DFT results

Q: What does Meep, on r2SCAN give for Hf5AuBi2 in Pnma?
A: The dense-line contrast of the mask is 93.9 % and the mask-induced best-focus difference between two pitches is 7.6 nm.